| Compound | System | Functional | Remark | ¹⁷O quadrupolar coupling constant C_Q [MHz] | Electric-field-gradient (EFG) asymmetry η |
|---|---|---|---|---|---|
| a-InGaZnO4 (cooling rate 270 K/ps) | O atom (bonded to 1 In, 1 Ga and 1 Zn; 3.55 Å from the defect) at an O vacancy (charge 0; the missing O was bonded to 1 In, 2 Ga and 1 Zn; nearest metals In at 1.2 Å, Ga at 1.7 Å, Ga at 2.3 Å, Zn at 2.6 Å and In at 3.6 Å) | r²SCAN | such values missed their lab check; a learned potential made the glass | 4.62 | 0.07 |